At the r2SCAN meta-GGA level, an O atom (bonded to 1 In, 1 Ga and 1 Zn; 3.82 Å from the defect) at interstitial H (charge -1; as H on metal; nearest metals Ga at 1.5 Å, Zn at 2.7 Å, Ga at 2.8 Å, Ga at 3.0 Å and In at 3.0 Å) in underdense amorphous InGaZnO4 of density 5.24 g/cm³ (remark: such values missed their lab check; a learned potential made the glass; usually not the lowest form at this charge) shows a ¹⁷O quadrupole coupling constant (C_Q) of 6.18 MHz and a quadrupolar asymmetry of 0.61.

According to r2SCAN meta-GGA, an O atom (bonded to 3 In and 1 Zn at 1.97 to 2.43 Å) in amorphous 4:1:1 indium-gallium-zinc oxide (pristine structure from quench run 1) (remark: such values missed their lab check; a learned potential made the glass) has a ¹⁷O quadrupole coupling constant (C_Q) of 1.50 MHz and a quadrupolar asymmetry of 0.44.

According to HSE06 on r²SCAN geometries, an O atom (bonded to 2 In and 2 Zn; 3.20 Å from the defect) at interstitial H (charge -1; as a hydroxyl; nearest metals Zn at 2.6 Å, In at 2.6 Å, Zn at 3.0 Å, In at 3.0 Å and In at 3.2 Å) in amorphous In-Ga-Zn oxide (In:Ga:Zn = 5:1:3) (remark: such values missed their lab check; a learned potential made the glass; it may ionize in a larger cell; metals trap two of the electrons, and in HSE06 such forms are almost never as stable as charge +1; includes a lasting rearrangement of the glass) has a ¹⁷O quadrupole coupling constant (C_Q) of 1.98 MHz.

According to r2SCAN meta-GGA, an O atom (bonded to 2 In and 1 Ga; 2.42 Å from the defect) at an O vacancy holding two H (charge +2; as one H on metal and a hydroxyl; the missing O was bonded to 1 In and 3 Zn; nearest metals Zn at 1.7 Å, Zn at 2.2 Å, Zn at 2.2 Å, In at 2.5 Å and Zn at 3.0 Å) in amorphous 2:1:3 indium-gallium-zinc oxide (remark: such values missed their lab check; a learned potential made the glass) has a ¹⁷O quadrupole coupling constant (C_Q) of 4.92 MHz and a quadrupolar asymmetry of 0.54.

At the HSE06 on r²SCAN geometries level, an O atom (bonded to 3 In and 1 Zn; 2.84 Å from the defect) at interstitial H (charge +1; as a hydroxyl; nearest metals Zn at 2.4 Å, In at 2.6 Å, Ga at 2.6 Å, In at 2.7 Å and In at 2.8 Å) in amorphous 10:1:1 indium-gallium-zinc oxide (remark: such values missed their lab check; a learned potential made the glass) shows a ¹⁷O quadrupole coupling constant (C_Q) of -1.33 MHz.

At the HSE06 on r²SCAN geometries level, an O atom (bonded to 2 In and 1 Zn at 1.97 to 2.12 Å) in amorphous 2:1:1 indium-gallium-zinc oxide (pristine structure from quench run 1) (remark: such values missed their lab check; a learned potential made the glass) shows a ¹⁷O quadrupole coupling constant (C_Q) of 6.22 MHz.

According to r2SCAN meta-GGA, an O atom (bonded to 3 In and 1 Zn; 3.47 Å from the defect) at an O vacancy holding one H (charge -1; as H on metal; the missing O was bonded to 1 In, 1 Ga and 2 Zn; nearest metals Ga at 1.5 Å, In at 1.9 Å, Zn at 2.2 Å, In at 3.0 Å and In at 3.6 Å) in amorphous 2:1:2 indium-gallium-zinc oxide (remark: such values missed their lab check; a learned potential made the glass; metals trap two of the electrons, and in HSE06 such forms are almost never as stable as charge +1) has a ¹⁷O quadrupole coupling constant (C_Q) of -2.06 MHz and a quadrupolar asymmetry of 0.31.

At the r2SCAN meta-GGA level, an O atom (bonded to 2 In and 2 Zn; 3.36 Å from the defect) at an O vacancy holding one H (charge -1; as H on metal; the missing O was bonded to 1 In, 1 Ga and 2 Zn; nearest metals Zn at 1.9 Å, Ga at 1.9 Å, Zn at 2.4 Å, In at 3.2 Å and Ga at 3.4 Å) in amorphous 3:1:2 indium-gallium-zinc oxide (remark: such values missed their lab check; a learned potential made the glass; it may ionize in a larger cell; metals trap two of the electrons, and in HSE06 such forms are almost never as stable as charge +1) shows a ¹⁷O quadrupole coupling constant (C_Q) of -1.53 MHz and a quadrupolar asymmetry of 0.69.

According to r²SCAN with semicore states, an O atom (bonded to 2 In, 1 Ga and 1 Zn at 1.94 to 2.22 Å) in amorphous 5:1:6 indium-gallium-zinc oxide (pristine structure from quench run 2) (remark: such values missed their lab check; a learned potential made the glass) has a ¹⁷O quadrupole coupling constant (C_Q) of -1.29 MHz.

At the HSE06 on r²SCAN geometries level, an O atom (bonded to 1 In, 1 Ga and 1 Zn at 1.79 to 2.12 Å) in amorphous 1:3:2 indium-gallium-zinc oxide (pristine structure from quench run 5) (remark: such values missed their lab check; a learned potential made the glass) shows a ¹⁷O quadrupole coupling constant (C_Q) of 5.85 MHz.

At the r2SCAN meta-GGA level, an O atom (of a hydroxyl; neighbours Zn at 2.05 Å (which has 4 O), Zn at 2.23 Å (4 O), In at 2.29 Å (6 O), Zn at 2.44 Å (5 O); H at 0.972 Å; 0.97 Å from the defect) at interstitial H (charge +1; as a hydroxyl; nearest metals Zn at 2.4 Å, Zn at 2.6 Å, Zn at 2.6 Å, In at 2.7 Å and Zn at 2.8 Å) in amorphous oxide of In and Zn in the atomic ratio 1:2 (remark: such values missed their lab check; a learned potential made the glass) shows a ¹⁷O quadrupole coupling constant (C_Q) of -6.10 MHz and a quadrupolar asymmetry of 0.27.